{"formula": "ordered Hf0.5Zr0.5O2", "sg": "Pc", "case": "Cu on the Hf site, polar orthorhombic phase, Hf and Zr in alternate (001) planes, charge -1, spin 1, about C1 symmetry, nucleus: Zr with 7 O at 2.04 to 2.28 Å, 3.5 Å from the atom with the most spin", "xc": "PBEsol on HSE06 geometries", "remark": "hardly checked against measurements for such a metal; the isotropic part lacks core polarization", "axial hyperfine parameter b of ⁹¹Zr (defined by A∥ = a + 2b) [MHz]": -1.60}
{"formula": "monoclinic ZrO2", "sg": "P21/c", "case": "Ge on Zr's site, charge +1, spin 1/2, about C1 symmetry, nucleus: Zr with 7 O at 2.02 to 2.29 Å, 2.14 Å from the atom with the most spin", "xc": "DD-PBE0 on HSE06 geometries", "remark": "the isotropic part lacks core polarization", "axial hyperfine parameter b of ⁹¹Zr (defined by A∥ = a + 2b) [MHz]": -0.49}